Calculated properties

Crystal; Space group; Case; Functional; Remark; VBM depth below vacuum [eV]
CdZn4Se2Te3; R3m; (11-20) slab, 4.2 Å film; DFT-LDA; -; 5.73
VPt2S3Se3; Cm; 2D slab, 1 layer; r2SCAN+D3(BJ); doubtful; 5.46
Sn3Ge4; C2/m; (100) slab, 14.1 Å film, hydrogen-capped; r²SCAN; -; 4.42
Sr2YSbO6; R-3; (11-20) slab, 8.8 Å film; HISS; -; 7.17
RbLiSnF6; P312; (11-20) slab, 8.1 Å film; HSE; -; 8.23
InAsF6; R-3; (11-20) slab, 15.2 Å film; r²SCAN; -; 7.88
Ba2SnTe3; P-3m1; (11-20) surface, 7.1 Å film; HSE; -; 3.83
LaPTe; Pnma; (010) slab, 4.0 Å film; r²SCAN; -; 5.34
SrCa4S5; C2/m; (110) surface, 11.4 Å film; GGA-PBEsol; -; 4.57
HfGeO4; P-421m; (100) surface, 4.6 Å film; DFT-LDA; -; 7.93
ordered AlP0.5As0.5; Pca2_1; (100) slab, 13.6 Å film; HSE; -; 5.91
zircon-type cerium(IV) orthosilicate; -; (110) slab, 9.9 Å film; GGA-PBEsol; -; 7.42
Cs2AuCdO; P2_1/m; (010) slab, 4.9 Å film; r²SCAN; -; 2.81
SnGe4S2Se3; R3m; (11-20) slab, 3.9 Å film; GGA-PBEsol; -; 4.92
ScGeTaO6; P4_2nm; (100) slab, 4.6 Å film; r²SCAN; -; 8.11
Al2Te5; C2/m; sheet, 1 layer; vdW-DF3-opt1; -; 5.06
silver antimony disulfide; P4mm; (100) slab, 5.5 Å film; rMS-RPBEl; doubtful; 5.31
strontium zirconium oxide; C2/c; (001) slab, 11.1 Å film; optB86b-vdW; -; 5.47
BaMgGe; P2_13; (110) slab, 5.1 Å film; r²SCAN; -; 2.49
BaCrS2; P4/nmm; (100) slab, 6.8 Å film; HISS; -; 3.94
PbTe2; Pnnm; (010) slab, 11.8 Å film; r²SCAN; -; 4.39
cobalt phosphoselenide; Pca2_1; (010) slab, 11.1 Å film; TM; -; 5.27
CaTl2Br4; C2/m; (100) slab, 18.3 Å film; DFT-LDA; -; 6.49
NbPo2H; R3m; sheet, 2 layers; HISS; -; 4.72